Calculations on rhombohedral Sb2Se2Te [R-3m] (+2% (0001) biaxial strain) with r²SCAN+rVV10 yield a wavenumber of the lowest-lying optical phonon at the Brillouin zone centre (negative if imaginary) of 32.23 cm-1. Calculations on orthorhombic SnSi3O8 [Immm] with r²SCAN+D3(BJ)-ATM yield a wavenumber of the lowest-lying optical phonon at the Brillouin zone centre (negative if imaginary) of 64.73 cm-1. With LDA, we obtain for Y2ScAlO6 [P-6m2] a wavenumber of the lowest-lying optical phonon at the Brillouin zone centre (negative if imaginary) of 106.3 cm-1. With MACE-MPA-0 (machine-learned potential), we obtain for monoclinic magnesium metasilicate [Cm] a wavenumber of the lowest-lying optical phonon at the Brillouin zone centre (negative if imaginary) of 82.46 cm-1. With PBEsol, we obtain for an atomically thin sheet of arsenic selenide (ε = +1.6% along the shortest lattice translation, zero transverse strain) a wavenumber of the lowest-lying optical phonon at the Brillouin zone centre (negative if imaginary) of 22.98 cm-1. With PET-OMAD-S (machine-learned potential), we obtain for rhombohedral Sn2Si3Ge5 [R3m] a wavenumber of the lowest-lying optical phonon at the Brillouin zone centre (negative if imaginary) of 32.95 cm-1. With SevenNet-0 (machine-learned potential), we obtain for monoclinic Mg5Cd2O7 [C2/m] a wavenumber of the lowest-lying optical phonon at the Brillouin zone centre (negative if imaginary) of 108.7 cm-1. Calculations on tetragonal Ga2Al2PSb3 [P-4m2] with PBEsol yield a wavenumber of the lowest-lying optical phonon at the Brillouin zone centre (negative if imaginary) of 50.63 cm-1. With GFN1-xTB (tight binding), we obtain for In3PAs2 [Imm2] a wavenumber of the lowest-lying optical phonon at the Brillouin zone centre (negative if imaginary) of 26.38 cm-1. Calculations on rhombohedral BaCdF2Cl2 [R-3m] (in the unit cell of BaHgF2Cl2) with PBEsol yield a wavenumber of the lowest-lying optical phonon at the Brillouin zone centre (negative if imaginary) of -143.2 cm-1. Calculations on hexagonal ZrBeSi [P63/mmc] (-3% biaxial strain in (11-20), no Poisson relaxation) with PET-MAD-S 1.6 (machine-learned potential) yield a wavenumber of the lowest-lying optical phonon at the Brillouin zone centre (negative if imaginary) of 198.5 cm-1. Calculations on 2H-germanium (-1.5% uniaxial strain parallel to [11-20]) with PBEsol yield a wavenumber of the lowest-lying optical phonon at the Brillouin zone centre (negative if imaginary) of 44.06 cm-1. With PBE, we obtain for rhombohedral TlVC2 [R3m] a wavenumber of the lowest-lying optical phonon at the Brillouin zone centre (negative if imaginary) of 104.1 cm-1. With PBEsol, we obtain for rhombohedral GaAlP2 [R3m] a wavenumber of the lowest-lying optical phonon at the Brillouin zone centre (negative if imaginary) of 89.93 cm-1. With PET-MAD-S 1.6 (machine-learned potential), we obtain for orthorhombic WMo2Si6 [C222] (-1% uniaxial strain parallel to [100]) a wavenumber of the lowest-lying optical phonon at the Brillouin zone centre (negative if imaginary) of 172.4 cm-1. With PET-OMat-S (machine-learned potential), we obtain for hexagonal BaSrZr2Te6 [P-6m2] a wavenumber of the lowest-lying optical phonon at the Brillouin zone centre (negative if imaginary) of -71.52 cm-1. Calculations on rhombohedral VCr2N3 [R32] with SevenNet-l3i5 (machine-learned potential) yield a wavenumber of the lowest-lying optical phonon at the Brillouin zone centre (negative if imaginary) of 200.7 cm-1. Calculations on rhombohedral SrAg3AuSb2 [R3m] with MACE-MPA-0 (machine-learned potential) yield a wavenumber of the lowest-lying optical phonon at the Brillouin zone centre (negative if imaginary) of 31.54 cm-1. With PBE, we obtain for tetragonal Hf2PtNiGe2 [P-4m2] (+1% (001) biaxial strain) a wavenumber of the lowest-lying optical phonon at the Brillouin zone centre (negative if imaginary) of 102.6 cm-1. Calculations on cubic Rb4RuS4 [P-43m] with PET-OMat-S (machine-learned potential) yield a wavenumber of the lowest-lying optical phonon at the Brillouin zone centre (negative if imaginary) of 35.20 cm-1. Calculations on rhombohedral CdHgSSe [R3m] (+0.8% uniaxial strain parallel to [0001]) with LDA yield a wavenumber of the lowest-lying optical phonon at the Brillouin zone centre (negative if imaginary) of 28.45 cm-1. Calculations on an atomically thin sheet of carbon (uniaxial strain of +4.8% in the sheet plane, transverse to the shortest primitive vector, no Poisson relaxation) with SCC-DFTB+LJ (tight binding) yield a wavenumber of the lowest-lying optical phonon at the Brillouin zone centre (negative if imaginary) of 802.0 cm-1. With r2SCAN, we obtain for C15 HfZn2 a wavenumber of the lowest-lying optical phonon at the Brillouin zone centre (negative if imaginary) of 102.6 cm-1. With PET-OMAD-S (machine-learned potential), we obtain for trigonal TaW2MoN4 [P3m1] a wavenumber of the lowest-lying optical phonon at the Brillouin zone centre (negative if imaginary) of 49.05 cm-1.